Simulation summary

We ran EAM (force field) on the (110) face of Fe3Co2Pd [P4/mmm, tetragonal] (film 7.7 angstroms in thickness) and found that its surface energy γ is 1.69 J m⁻². When the (010) surface of Ta5Cr [Cmmm] (13.6 Å film) is calculated with r²SCAN+rVV10, the surface energy γ is 2.85 J m⁻². When the (101) face of Cs2TeI4 [I4/mmm, tetragonal] (film 19.3 angstroms in thickness) is calculated with GGA-PBEsol, the surface energy γ is 0.06 J m⁻². When the (100) face of WRh8 [I4/mmm, tetragonal] (film 8.1 angstroms in thickness) is calculated with r²SCAN+D3(BJ), the surface energy γ is 3.17 J m⁻². When the (10-11) face of Y3Se2 [R-3c, rhombohedral] (film 5.7 angstroms in thickness) is calculated with HISS (remark: doubtful: it includes the strain energy of another functional's geometry), the surface energy γ is 0.78 J m⁻². When the (110) face of RbNa2Bi [Fm-3m, cubic] (film 11.3 angstroms in thickness) is calculated with HSE, the surface energy γ is 0.23 J m⁻². We ran GGA-PBEsol on the (010) face of YHOS [P2_1/m, monoclinic] (film 9.7 angstroms in thickness) and found that its surface energy γ is 0.80 J m⁻². When the (001) surface of TlI3 [Pnma] (9.6 Å film) is calculated with PET-MAD-S 1.6 (machine-learned potential), the surface energy γ is 0.09 J m⁻². We ran r²SCAN on the (10-10) face of Ti2GaN [P6_3/mmc, hexagonal] (film 10.3 angstroms in thickness) and found that its surface energy γ is 2.68 J m⁻². We ran r²SCAN on the (11-20) face of WMoSi2C4 [P3m1, trigonal] (film 4.6 angstroms in thickness) and found that its surface energy γ is 2.13 J m⁻². When the (100) surface of Pd5In2Ge [Pbam] (8.4 Å film) is calculated with r²SCAN, the surface energy γ is 1.04 J m⁻². When the (100) face of CaAuCuGe2 [I-4m2, tetragonal] (film 10.6 angstroms in thickness) is calculated with mBEEF (remark: doubtful: it includes the strain energy of another functional's geometry), the surface energy γ is 0.97 J m⁻². When the (001) surface of alpha-cristobalite BeF2 [P41212] (9.9 Å film) is calculated with DFT-LDA (remark: doubtful: it includes the strain energy of another functional's geometry), the surface energy γ is 0.87 J m⁻². We ran mBEEF on the (110) face of Ag3Br2Cl2 [P-1, triclinic] (film 9.2 angstroms in thickness) (remark: doubtful: it includes the strain energy of another functional's geometry) and found that its surface energy γ is 0.12 J m⁻². We ran TM on the (110) surface of ScNi [Pm-3m] (13.3 Å film) (remark: doubtful: it includes the strain energy of another functional's geometry) and found that its surface energy γ is 1.66 J m⁻². We ran GGA-PBEsol on the (11-20) face of RaWF6 [R-3m, rhombohedral] (film 11.4 angstroms in thickness) and found that its surface energy γ is 0.19 J m⁻². When the (100) face of LaIrPdGa2 [P4/nmm, tetragonal] (film 8.5 angstroms in thickness) is calculated with HSE (remark: doubtful: it includes the strain energy of another functional's geometry), the surface energy γ is 1.14 J m⁻². When the (110) face of ScHfP2 [I4_1/amd, tetragonal] (film 3.7 angstroms in thickness) is calculated with HISS (remark: doubtful: it includes the strain energy of another functional's geometry), the surface energy γ is 1.56 J m⁻². When the (001) surface of PdAu3In [Cmcm] (7.9 Å film) is calculated with MACE-MPA-0 (machine-learned potential), the surface energy γ is 0.94 J m⁻². When the (10-10) face of Ta2RuAl3 [P6_3/mmc, hexagonal] (film 13.3 angstroms in thickness) is calculated with HSEsol+SOC (remark: doubtful: it includes the strain energy of another functional's geometry), the surface energy γ is 2.13 J m⁻². When the (110) face of Ti2RuNiSb2 [I-42d, tetragonal] (film 10.6 angstroms in thickness) is calculated with GGA-PBEsol, the surface energy γ is 1.80 J m⁻². When the (001) surface of Pd6AuZn2 [Fmmm] (12.0 Å film) is calculated with MACE-MPA-0 (machine-learned potential), the surface energy γ is 1.41 J m⁻². When the (10-10) face of IrAl6Si2 [P-62m, hexagonal] (film 17.3 angstroms in thickness) is calculated with DFT-LDA (remark: doubtful: it includes the strain energy of another functional's geometry), the surface energy γ is 1.04 J m⁻². We ran r²SCAN+rVV10 on the (11-20) face of RbLiRhF6 [P312, trigonal] (film 5.3 angstroms in thickness) and found that its surface energy γ is 0.80 J m⁻².